| Compound | Space group | Case | Theory | HSE06 band gap of the underlying bands, including spin–orbit coupling [eV] |
|---|---|---|---|---|
| triclinic CaCo4Sn2Sb10 | P1 | temperature: 300, bands: hse06, carriers: electrons, doping: 19 | r2SCAN's bands fitted to HSE06's (with spin-orbit coupling) | 0.20 |